Calculated properties

| Formula | Symmetry | System | Theory | Remark | Result |
|---|---|---|---|---|---|
| bare (0001) face of ruthenium | - | reaction C6H9* + H2O → hexyne + OH* at a full inhibitor layer of 3-hexyne (bound by hexyne → C6H9* + ½ H2; 3.2 per nm²), 1.57 nm² surface unit cell | r2SCAN+rVV10 | - | atoms-in-molecules (AIM) charge of the reacting O atom at the transition state -1.17 e; atoms-in-molecules (AIM) charge of the reacting H atom at the transition state 0.48 e |
| diamond cubic silicon | Fd$\bar{3}$m, cubic | N–vacancy pair (V$_{\mathrm{Si}}$–N$_{\mathrm{Si}}$), total spin moment of 1 μB in the 0 charge state and 0 μB in the -1 charge state | r2SCAN | the spin is unsure | mass-weighted displacement ΔQ between charge states 0 and -1 3.91 amu^½ Å; ΔR$_{max}$ between charge states 0 and -1 0.39 angstrom |
| aqueous-phase reaction of SiH(OH)$_2$–OSiH$_3$ (HSQ cluster model) with HF plus H$_3$O⁺ that breaks the Si–O bond | - | 3 extra explicit H2O, [preassociated etchant] = 1 M, associative mechanism | ωB97M-V/SMD//B3LYP-D4 | this method missed its lab check | relative Gibbs energy of the pre-reactive complex (25 °C, separated reactants as zero) 29.7 kJ/mol; ΔG‡(TS1) vs. separated reactants (Si–F formation + H transfer, 25 °C) 58.9 kJ/mol; G(first intermediate, adduct) − G(separated reactants) at 25 °C 42.7 kJ/mol; TS2 free energy referenced to the free reactants (H-transfer step, T = 25 °C) 45.0 kJ/mol; Gibbs free energy of the second intermediate (adduct) relative to the separated reactants at 25 °C 35.7 kJ/mol; Gibbs free energy change from the separated reactants to the product complex at 25 °C 11.3 kJ/mol |
| CH$_3$NC/β-Mo$_2$N(001) (mixed Mo/N termination) | - | - | rev-vdW-DF2 | - | nearest-neighbour C_ads–Mo_surf distance 2.14 angstrom; nearest-neighbour N_ads–Mo_surf distance 2.20 angstrom; longest intra-adsorbate C-N bond length 1.46 angstrom; intra-adsorbate C–H bond length 1.10 angstrom |
| H at an interstitial site in amorphous In-Ga oxide (In:Ga = 1:2 at. ratio) | - | 180-atom supercell, sample 6 | DD-PBE0 + transition-state theory with r2SCAN prefactors | a learned potential made the glass; the activation energy is too high, to judge by measurements | activation energy for defect diffusion (charge +1, 100–400 °C) 1.20 eV; log D$_0$ (base 10, D$_0$ in cm²/s) from the Arrhenius relation D = D$_0$ exp(-E$_a$/kT), q = +1, 100 to 400 °C -1.4 |
| amorphous HfO$_2$ surface bearing 6.7 OH groups per nm² | - | bis(ethylcyclopentadienyl)ruthenium adsorbed on a full inhibitor layer of acetylacetone (enol) (bound by Hacac + OH* → C5H7O2* + H2O; 3.3 per nm²), 1.19 nm² surface unit cell | transition-state theory on ωB97M-V//r2SCAN+rVV10 | not checked against measurements; crowded by its periodic images; one patch of a glass that a learned potential made; with estimated vibrations | k$_B$ T² d ln k$_{des}$/dT for molecular desorption at 250 °C 0.84 eV; log10 of the molecular desorption rate constant in s⁻¹ at 150 °C 8.3; log10 of the molecular desorption rate constant in s⁻¹ at 250 °C 10.2; log10 of the molecular desorption rate constant in s⁻¹ at 350 °C 11.5 |
| e + Mo(C$_6$H$_6$)$_2$ → C$_6$H$_6$ + Mo(C$_6$H$_6$)+ + 2e (dissociative ionization, gas phase) | - | - | ωB97M-V//ωB97X-D3(BJ) | not checked against measurements | thermodynamic energy threshold E$_{thr}$ at 0 K 9.22 eV |
| a-InGaO (In:Ga = 1:5) | - | Ga atom (neighbours O at 1.88, 1.89, 1.94, 1.98 and 1.99 Å; nearest metal Ga at 2.80 Å; 2.9 Å from the defect) at interstitial H (charge 0; as H on metal; nearest metals Ga at 2.1 Å, Ga at 2.2 Å, Ga at 2.9 Å, Ga at 2.9 Å and In at 3.1 Å) | LAK on r2SCAN geometries | a learned potential made the glass; the structure isn't a minimum in HSE06; the isotropic part lacks core polarization; this form is never the stable one in HSE06 | ⁶⁹Ga isotropic hyperfine coupling constant -33.8 MHz; smallest-magnitude principal value of the ⁶⁹Ga hyperfine tensor -33.1 MHz; gallium-69 principal hyperfine parameter A of intermediate magnitude -33.7 MHz; principal ⁶⁹Ga HFCC (largest in magnitude) -34.5 MHz |